With r²SCAN, we obtain for Ca and Zr on each other's sites in CaZr4(PO4)6 (R-3) (charge: 0) an antisite pair formation energy (nearby sites) of 3.40 eV.